DFT results

Task: estimate the HISS + one-dimensional multiphonon theory with HSE06 coupling result for Cu(i) in monoclinic HfO2 (P21/c) (net magnetization 0 μB (q = +1), 1 μB (q = 0)) (remark: one charge is never the lowest (negative U); from an extrapolated curve; near or past the s-wave limit, so it only shows fast capture; such values missed their lab check badly, and real capture can be far faster).
Answer: electron capture cross section by direct multiphonon emission at room temperature for the defect in charge state +1 3e-13 cm²